At the the Wannier-Mott model (on r²SCAN's masses and permittivity) level, LaScSe₃ (Pnma) (remark: by the Wannier-Mott model) shows a calculated electron–hole binding energy counted in the optical gap E_opt of 0.05 eV.